Simulation summary

| compound | symmetry | case | functional | zero phonon line (hole capture at charge -1) [eV] | relaxation energy (hole capture at charge -1) [eV] | mean phonon energy (hole capture at charge -1) [meV] | lower bound on the Huang Rhys factor (hole capture at charge -1) | classical barrier to nonradiative capture (hole capture at charge -1) [eV] | emission peak if radiative (hole capture at charge -1) [eV] |
|---|---|---|---|---|---|---|---|---|---|
| ordered In0.5Al0.5P | P-4m2, #115 | substitutional ruthenium impurity at the aluminum site (RuAl) | DD-RSH-CAM | 1.32 | 0.29 | 34 | 8.5 | 0.92 | 1.03 |